{"compound": "amorphous In-Zn oxide (In:Zn = 1:3)", "system": "O atom (bonded to 4 Zn at 1.92 to 2.15 Å), defect-free, quenched sample 3", "method": "r2SCAN with semicore states", "remark": "such values missed their lab check; a learned potential made the glass", "quadrupole coupling C_Q of ¹⁷O [MHz]": 3.24}
{"compound": "otherwise clean GaN(11-20) surface", "system": "reaction CH3* + H* → CH4(g) (recombinative desorption) at two bonded surface atoms (Ga-CH3 and N-H), 1.14 nm² cell", "method": "HSE06-D3(BJ)//r2SCAN+rVV10", "remark": "not checked against measurements", "reaction energy (to the separated products) [eV]": 0.99, "reaction energy (to the adsorbed products, before desorption) [eV]": 0.72, "desorption energy of the gaseous product [eV]": 0.27}